Simulation summary

compound, space group, system, functional, result, experimental value
GaBP2, R3m, -, PET-OMAD-S+D3(BJ) (machine-learned potential), E_f -0.17 eV per atom, -
Mg2Si, Fm-3m, -, r2SCAN0, computed band gap Eg 1.34 eV, "band gap = 0.77 eV (antifluorite, 0 K)"
AlGa2P2Sb, No. 8, biaxially strained by -2% in the (100) plane, AM05, E_strain 8.906 meV per atom; ⟨σ∥⟩ (tension positive) -3.152 GPa, -
AgCuZnSnTe4, No. 82, -, MACE-MPA-0 (machine-learned potential), E_f -0.25 eV per atom, -
Ta2Nb2CN, No. 6, cell parameters taken from Ta2V2CN, HSE06, density of states N(E) averaged over approximately EF ± 0.2 eV 0.281 states/eV per atom, -
ordered GaTe0.5Se0.5, No. 187, -, rVV10, min. optical phonon freq. at Γ (imag. as negative) 19.79 cm⁻¹, -
ordered Ga0.25Al0.25In0.5P0.25As0.75, No. 25, -, HISS, enthalpy of mixing ΔH_mix from the Pmm2 end members GaAl3PAs3 and GaIn3PAs3 10.18 meV per atom, -
ordered In0.25Ga0.75P0.5Sb0.5, No. 156, biaxially strained by -1.5% in the (0001) plane, PET-OMat-S (machine-learned potential), min. optical phonon freq. at Γ (imag. as negative) 32.83 cm⁻¹, -